DFT results

r2SCAN predicts that a neutral In vacancy (site 1 of 2) in In2GaAl4As7 in R3m (42-atom cell) (remark: doubtful: the moment doesn't fit the electron count, so bands are partly filled on this k-mesh) has a M_tot per cell of 1.219 Bohr magnetons and a largest local spin magnetic moment μ_spin of 0.332 Bohr magnetons.

r2SCAN gives a (11-20)-oriented surface of Ti4SnC2Se in P-6m2 (8.0 Å thick) a ⟨dNN⟩ of 2.228 Å, a slab thickness between the outermost nuclei of 7.635 Å and a shortest interatomic distance of 2.034 Å.

HSE06 predicts that TiCu5 in F-43m has a D(E) averaged from about 0.4 eV below to about 0.4 eV above EF of 0.420 states/eV per atom.

r2SCAN predicts that a (11-20)-oriented surface of Ru2CoAg in P3m1 (5.4 Å thick) (remark: doubtful) has a surface energy σ of 2.27 J/m^2.

vdW-DF2 gives ordered CuInTe0.5Se0.5S in P1 a heat of formation of -0.46 eV per atom.

r²SCAN+D3(BJ) predicts that a neutral missing oxygen atom (5-fold site) in MgSnO2 in Aem2 (32 atoms per supercell, pure elements as reference) has an E_f of 5.95 eV.

HSE06 predicts that boron at the carbon position (next to 2 Hf and 4 Zr) in HfZr6C2N5 in Imm2 (1-in-4 replacement) (remark: doubtful: it includes the strain energy of another functional's geometry) has a substitution energy E_sub of 0.76 eV.

HSE06+D3 predicts that a two-dimensional crystal of SbSeCl in R-3m (N = 2 layers) has a me* of 0.19 m_0.

r²SCAN+rVV10 predicts that iron at the iridium position in MgScIrNi in F-43m (1-in-8 replacement) has a D(E) averaged from about 0.4 eV below to about 0.4 eV above EF of 0.434 states/eV per atom.

r2SCAN gives a (100)-oriented surface of ordered Sn0.8Ge0.2Te in I4 (14.7 Å thick) a calculated direct gap Eg,dir of 0.812 eV.

mBEEF predicts that a (0001)-oriented surface of Pd3AuSb8 in R-3 (7.5 Å thick) (remark: doubtful: it includes the strain energy of another functional's geometry) has a surface energy σ of 0.90 J/m^2.

r2SCAN gives a neutral missing indium atom (site 3 of 4) in ordered In0.5Al0.5P0.875As0.125 in Pm (32 atoms per supercell, pure elements as reference) an E_f of 4.10 eV.

PBEsol predicts that LiAgAlGaS4 in I-4 has an elastic Debye temperature θD of 307.9 K.

HISS predicts that a (101)-oriented surface of Zr2Sn in I4/mcm (8.7 Å thick) has a calculated band gap of 0.00 eV.

HSE06 predicts that a (100)-oriented surface of CsAuH3 in I4/mmm (6.2 Å thick) has a surface energy σ of 0.12 J/m^2.

HSE06 gives a (110)-oriented surface of Hf2FeCu in Fm-3m (8.9 Å thick) a work function Φ of 4.09 eV.